First-principles data

## RhAl (space group Pm-3m), dissolved V, rich limits set by the pure elements or spontaneous vacancies, ignoring other compounds
RPBE on r2SCAN geometries results
remark: the same calculation in r2SCAN missed its lab check; this route is in doubt
equilibrium activation energy of diffusion by Rh vacancies, from its most stable site (Rh-rich): 6.59 eV
equilibrium activation energy of diffusion by Rh vacancies, from its most stable site (Al-rich): 3.15 eV